DFT results

Calculations on gaseous CoCp(chd)⁻ (doublet, anion of: (1,3-cyclohexadiene)(cyclopentadienyl)cobalt) with ωB97X-D3(BJ) yield a shortest Co–C bond length (central atom to ligand) of 1.996 Å, a maximum centre-to-ligand Co–C distance of 2.253 Å and a Cp-Co-chd angle of 174 degrees. With r2SCAN-D4//ωB97X-D3(BJ), we obtain for the gas-phase protolysis In(CH3O)Cl2 + CH3OH → In(CH3O)2Cl + HCl an enthalpy change from reactants to products at 298 K of 81.5 kJ/mol. With LDA on r2SCAN+rVV10 geometries, we obtain for a vacuum-separated Hf0.5Zr0.5O2 (011) slab containing 8 cation planes and constructed from the non-centrosymmetric orthorhombic structure (space group Pca2_1) (polar axis along c, alternating Hf and Zr planes, 3 H2O adsorbed on each surface and 1 H⁺ transferred from the positive to the negative surface per 37 Å² cell) (remark: not checked against measurements; some molecules are loosely bound and turn easily; sensitive to the arrangement of H) a vacuum level step across the film (positive-polarization side minus negative-polarization side) of -0.71 eV. With r2SCAN+rVV10 on r2SCAN geometries, we obtain for an extra Co atom in borophosphosilicate glass with 3 B and 2 P per 14 Si (charge 0 e, most stable site in each amorphous cell, cell-averaged) (remark: not checked against measurements; the glass is a bond-switching model) an E_sol (ref. bulk Co) of 2.15 eV and an E_sol (ref. free Co atom) of -2.74 eV. Calculations on the reaction SiHN(CH3)2* → N(CH3)2* + SiH* on Mo/Si-terminated tetragonal MoSi2(110) with r2SCAN+rVV10//rev-vdW-DF2 (remark: not checked against measurements) yield a ΔE_r (each adsorbed species calculated separately) of 0.20 eV. Calculations on interstitial indium (In(i)) diffusion in Nb4N3 (I4/mmm, no. 139) with r²SCAN (remark: not checked against measurements) yield a migration barrier within the (001) plane of 2.96 eV, an upper bound on the migration barrier for three-dimensional diffusion of 3.76 eV and a transition-state solution energy of In, highest saddle, vs. elemental bulk In of 10.71 eV. Calculations on an O atom (neighbours Zn at 1.92 Å (which has 4 O), Zn at 1.92 Å (4 O), Zn at 2.01 Å (4 O), Zn at 2.20 Å (4 O)) in amorphous indium-zinc oxide (1:2 In:Zn) (defect-free, melt-quenched sample 3) with r²SCAN (remark: not checked against measurements; a learned potential made the glass) yield an initial-state O 1s core-level binding energy shift relative to the O average in the defect-free film of 0.29 eV. Calculations on the point defect Co(C) in C (Fd-3m, no. 227) (net charge -2, spin state S = 3/2, defect symmetry ~Td) with PBEsol on HSE06 geometries yield an integrated spin density summed over all C sites of 1.42 electrons and an integrated spin density summed over all Co sites of 1.58 electrons.